scalar-relativistic MP2 run on isolated neutral Ti–La diatomic system, lowest electronic state found, unrestricted calculation (remark: unlike r2SCAN's) finished: number of excess majority-spin electrons at a distance of 1.5 Å = 1
scalar-relativistic r²SCAN run on isolated neutral W–Re diatomic system, lowest electronic state found, unrestricted calculation (remark: spin-contaminated, so the true ground state's may differ) finished: number of excess majority-spin electrons at a distance of 0.6 Å = 1, number of excess majority-spin electrons at a distance of 0.9 Å = 1, number of excess majority-spin electrons at a distance of 1 Å = 1, number of excess majority-spin electrons at a distance of 1.1 Å = 1, number of excess majority-spin electrons at a distance of 2 Å = 1
scalar-relativistic ωB97M-V run on isolated neutral Fe–Mo diatomic system, lowest electronic state found, unrestricted calculation (remark: unlike r2SCAN's) finished: number of excess majority-spin electrons at a distance of 1.1 Å = 2
scalar-relativistic Hartree-Fock run on an isolated pair of neutral Ta and Ir atoms, lowest electronic state found, spin-unrestricted (remark: unlike r2SCAN's) finished: number of excess majority-spin electrons at a distance of 1.3 Å = 4, number of excess majority-spin electrons at a distance of 1.4 Å = 2, number of excess majority-spin electrons at a distance of 1.5 Å = 2, number of excess majority-spin electrons at a distance of 1.6 Å = 2